| Crystal | System | Method | Remark | Photon energy at which the O K-edge absorption cross section first reaches 0.25 Mb [eV] | Absorption-weighted mean photon energy ⟨E⟩ at the O K edge from 528 to 548 eV [eV] | Energy position of peak 1 of 3 in the O K-edge X-ray absorption near-edge structure [eV] | Energy of the 2nd of 3 peaks in the O K-edge XANES [eV] | E_peak (O K-edge absorption, peak 3 of 3) [eV] |
|---|---|---|---|---|---|---|---|---|
| amorphous InGaZnO_x (In/Ga/Zn molar ratio 1/3/6) | O atom (neighbours Zn at 1.89 Å (which has 3 O), Zn at 1.99 Å (5 O), Zn at 2.00 Å (4 O), In at 2.23 Å (5 O)), quenched, defect-free, sample ID 5, 1 eV broadening applied, energy calibrant: measured ZnO peak | LAK with a full core hole on r2SCAN geometries | such values missed their lab check; a learned potential made the glass | 531.76 | 538.44 | 532.8 | 535.5 | 538.6 |